Task: estimate the r2SCAN+rVV10 result for the ligand transfer O* + CH3COCl → O-CO(CH3)* + Cl*, which hands Cl to a top Mg atom (originally bonded to 5 O) on bare MgO(100) surface (1.41 nm² surface cell).
Answer: Cl-Mg distance at the transition state (a bond that the reaction forms) 2.69 Å, C-O distance at the transition state (a bond that the reaction forms) 2.14 Å, C-Cl distance at the transition state (a bond that the reaction breaks) 1.90 Å and lower bound on the transition state's imaginary frequency 191 cm-1